AlNiBa2F9 (space group P2_1) by PBE+U -> net moment 0.15 μB/atom
ZrMo3Te8 (space group Pm), +2.4% uniaxial strain along [001], other dimensions held by rVV10 -> density of states within about 0.4 eV of the Fermi level 0.551 states/eV per atom, energy relative to the unstrained cell 2.209 meV/atom, uniaxial stress, positive in tension 0.967 GPa
PbGeCSi (space group Pm), (001) plane strained biaxially by +1% by GGA-PBEsol (remark: doubtful) -> density of states within about 0.2 eV of the Fermi level 0.217 states/eV per atom
Al2In2O3S3 (space group R3) by MACE-MPA-0 (machine-learned potential) -> volume 14.6 Å³/atom
FeNiB2 (space group Pmc21), +1.6% uniaxial strain along [010] by PET-OMat-S (machine-learned potential) -> energy relative to the unstrained cell 2.032 meV/atom, uniaxial stress, positive in tension 5.082 GPa
V2TiMoO8 (space group Cm) by GGA-PBEsol -> density of states within about 0.4 eV of the Fermi level 0.486 states/eV per atom, spin polarisation near the Fermi level 52.53 %, largest spin moment on one atom 0.932 μB
Co2NiCu (space group I4/mmm) by GGA-PBE -> density of states within about 0.2 eV of the Fermi level 1.183 states/eV per atom, mean Fermi velocity 2.610 10⁵ m/s, spin polarisation near the Fermi level -73.24 %, largest spin moment on one atom 1.693 μB, Drude plasma energy (mean over directions) 6.096 eV, Drude plasma energy (in the basal plane) 6.109 eV
GeBiSbTe4, freestanding sheet by r²SCAN (remark: doubtful) -> ionization energy 4.66 eV
NiCuLiF4 (space group Imma) by r²SCAN -> largest spin moment on one atom 1.750 μB
PbSiO3 (space group Pm-3m) by PBE+SOC -> theoretical smallest direct gap 2.964 eV
MgZn5O6 (space group R3) by GGA-PBEsol -> lattice constant a 5.616 Å, lattice constant c 15.63 Å, density 5.219 g/cm³, mean distance to the nearest neighbour 1.971 Å, shortest distance from O to its first shell of neighbours 1.966 Å, longest distance from O to its first shell of neighbours 1.992 Å
MoWO6 (space group P4/nmm) by PET-MAD-S 1.6 (machine-learned potential) -> elastic constant C44 45.75 GPa, Poisson's ratio (Hill average) 0.228, longitudinal speed of sound in a polycrystal 6.279 km/s, transverse speed of sound in a polycrystal 3.726 km/s, elastic Debye temperature 508.9 K